According to rev-vdW-DF2, SiH3SiHSiH3 adsorbed on Si-terminated MnP-type RhSi(011) (axes b < a < c) precovered with 10.1 F per nm² (1.58 nm² cell) (remark: the surface itself rearranges; an adsorbed state may be short-lived; the layer has a lower arrangement that the search missed; may include a further rebuilding of the surface) has a shortest bond from adsorbate Si to surface Rh of 2.35 Å, a shortest bond from adsorbate H to surface Rh of 1.62 Å, a shortest bond from adsorbate Si to surface Si of 2.88 Å, a longest Si-H bond length within the adsorbate of 1.80 Å and a longest Si-Si bond length within the adsorbate of 2.37 Å.